SevenNet-0 (machine-learned potential) run on TiBaO2S in #6, -0.8% uniaxial strain along [010] finished: volume = 18.3 Å³ per atom
HSE06@PBE run on MoW3Se8, sheet, +1% biaxial strain in its plane finished: calculated band gap = 1.84 eV